Calculated properties

Formula & System & Theory & ΔQ (+3/+2) [amu^½ Å] & ΔR$_{max}$ between charge states +3 and +2 [Å] \\
\hline
α-GaN & W$_{Ga}$ center, total spin moment of 0 μB in the +3 charge state and 1 μB in the +2 charge state & DD-r2SCAN & 1.41 & 0.08 \\